{"formula": "Mn₃NiP₂", "sg": "No. 26", "xc": "r²SCAN", "net spin moment [Bohr magnetons per atom]": 0.83}
{"formula": "CrCoP₂", "sg": "No. 31", "xc": "r²SCAN", "net spin moment [Bohr magnetons per atom]": 0.55}
{"formula": "TaSeAt", "sg": "No. 216", "xc": "r²SCAN+rVV10", "net spin moment [Bohr magnetons per atom]": 0.00}
{"formula": "Y₁₂Co₆Zn", "sg": "No. 204", "xc": "r²SCAN", "net spin moment [Bohr magnetons per atom]": 0.05}
{"formula": "Zr₂Cr₄Co₃C₃", "sg": "No. 15", "xc": "r²SCAN", "net spin moment [Bohr magnetons per atom]": 0.77}
{"formula": "Ce₄OS₆", "sg": "No. 186", "xc": "r²SCAN", "net spin moment [Bohr magnetons per atom]": 0.18}
{"formula": "K₂Zn₄Mn₂Si₄O₁₅", "sg": "No. 44", "xc": "r²SCAN+U", "net spin moment [Bohr magnetons per atom]": 0.00}
{"formula": "Pb4Cu(SO4)2(OH)6", "sg": "P-1", "xc": "r²SCAN+U", "net spin moment [Bohr magnetons per atom]": 0.04}
{"formula": "hexagonal close-packed Eu", "xc": "r²SCAN", "net spin moment [Bohr magnetons per atom]": 0.00}
{"formula": "Cs₄NpBr₇", "sg": "No. 12", "xc": "r²SCAN+U", "net spin moment [Bohr magnetons per atom]": 0.33}
{"formula": "CaGe₂NbO₇", "sg": "No. 5", "xc": "r²SCAN", "net spin moment [Bohr magnetons per atom]": 0.09}
{"formula": "CoCuZnGa", "sg": "No. 99", "xc": "r²SCAN", "net spin moment [Bohr magnetons per atom]": 0.00}
{"formula": "YHfCo₄", "sg": "No. 216", "xc": "r²SCAN", "net spin moment [Bohr magnetons per atom]": 0.63}
{"formula": "CaLa9Cr5Ti5O30", "sg": "P1", "xc": "r²SCAN+U", "net spin moment [Bohr magnetons per atom]": 0.02}
{"formula": "Pu₃Sb", "sg": "No. 221", "xc": "r²SCAN+rVV10", "net spin moment [Bohr magnetons per atom]": 4.63}
{"formula": "Ni7PdPt3", "sg": "P1", "xc": "r²SCAN", "net spin moment [Bohr magnetons per atom]": 0.65}
{"formula": "Fe₇Ge", "sg": "No. 139", "xc": "r²SCAN", "net spin moment [Bohr magnetons per atom]": 2.32}
{"formula": "NaCu₄F₈", "sg": "No. 12", "xc": "r²SCAN+U", "net spin moment [Bohr magnetons per atom]": 0.23}
{"formula": "Tl3PaV2Se6", "sg": "C2/m", "xc": "r²SCAN+rVV10", "net spin moment [Bohr magnetons per atom]": 0.00}
{"formula": "Na₃YbBr₆", "sg": "No. 5", "xc": "r²SCAN+rVV10", "net spin moment [Bohr magnetons per atom]": 0.00}
{"formula": "La6Rh2O", "sg": "P21/c", "xc": "r²SCAN", "net spin moment [Bohr magnetons per atom]": 0.16}
{"formula": "ScWMoO6", "sg": "P-31c", "xc": "r²SCAN+U", "net spin moment [Bohr magnetons per atom]": 0.00}
{"formula": "Mn₂NiPd₉", "sg": "No. 123", "xc": "r²SCAN", "net spin moment [Bohr magnetons per atom]": 1.01}
{"formula": "La4CoSb2", "sg": "I4/mmm", "xc": "r²SCAN+rVV10", "net spin moment [Bohr magnetons per atom]": 0.00}